Q: What does the RPA on formation and cohesion (on r²SCAN's orbitals) give for Cu2MgO2 (I41/amd)?
A: The RPA formation energy is -1.31 eV atom⁻¹ and the atomisation energy per atom within the random phase approximation (RPA) is 3.86 eV atom⁻¹.